DFT results

Formula; Space group; Method; Remark; Top optical phonon [cm⁻¹]
ZrS2Br2; P-1; PET-OMAD-S+D3(BJ) (machine-learned potential); without LO-TO splitting; 542
Sc2Ti2CBi2; I4/mmm; PET-MAD-S 1.6 (machine-learned potential); without LO-TO splitting; 575